DFT results

Task: estimate the r2SCAN+rVV10, for the best-conducting or the mean polarisation result for Ca3Au4 (R-3) (remark: above a zero of ε1 at 3.86 eV that is too damped to count).
Answer: lowest plasmon energy (best-conducting or mean polarization) 10.94 eV

Q: What does r2SCAN, for the best-conducting or the mean polarisation give for MnCu8 (I4/mmm) (remark: above a zero of ε1 at 4.57 eV that is too damped to count)?
A: The lowest plasmon energy (best-conducting or mean polarization) is 10.71 eV.

Q: What does r2SCAN, for the best-conducting or the mean polarisation give for Ti2Ge (P63/mmc) (remark: above a zero of ε1 at 1.68 eV that is too damped to count)?
A: The lowest plasmon energy (best-conducting or mean polarization) is 18.76 eV.

Q: What does r2SCAN, for the best-conducting or the mean polarisation give for Zr3Be2B4 (C2/m) (remark: above a zero of ε1 at 1.81 eV that is too damped to count)?
A: The lowest plasmon energy (best-conducting or mean polarization) is 19.69 eV.

Task: estimate the r2SCAN, for the best-conducting or the mean polarisation result for Mn2AgZn9 (P4/mmm) (remark: above a zero of ε1 at 0.62 eV that is too damped to count).
Answer: lowest plasmon energy (best-conducting or mean polarization) 13.09 eV

Task: estimate the r2SCAN+rVV10, for the best-conducting or the mean polarisation result for Y5Se7 (C2/m).
Answer: lowest plasmon energy (best-conducting or mean polarization) 1.08 eV

Task: estimate the r2SCAN, for the best-conducting or the mean polarisation result for Hf2CuGa3 (Cm) (remark: above a zero of ε1 at 1.55 eV that is too damped to count).
Answer: lowest plasmon energy (best-conducting or mean polarization) 16.35 eV

Task: estimate the r2SCAN, for the best-conducting or the mean polarisation result for Hf4CoGa (P4/mcc) (remark: above a zero of ε1 at 2.31 eV that is too damped to count).
Answer: lowest plasmon energy (best-conducting or mean polarization) 16.54 eV

Q: What does r2SCAN+rVV10, for the best-conducting or the mean polarisation give for VTe2 (vanadium(IV) telluride) (C2/m) (remark: above a zero of ε1 at 0.77 eV that is too damped to count)?
A: The lowest plasmon energy (best-conducting or mean polarization) is 18.01 eV.

Task: estimate the r2SCAN+rVV10, for the best-conducting or the mean polarisation result for Y2GeAs (R-3m) (remark: above a zero of ε1 at 2.06 eV that is too damped to count).
Answer: lowest plasmon energy (best-conducting or mean polarization) 15.89 eV

Task: estimate the r2SCAN, for the best-conducting or the mean polarisation result for TaTe5 (Cmcm) (wavelength: 633, thickness: 10) (remark: above a zero of ε1 at 1.93 eV that is too damped to count).
Answer: lowest plasmon energy (best-conducting or mean polarization) 17.56 eV

Q: What does PBEsol, for the best-conducting or the mean polarisation give for MgHf4N5 (I4/m) (wavelength: 633, thickness: 10)?
A: The lowest plasmon energy (best-conducting or mean polarization) is 2.82 eV.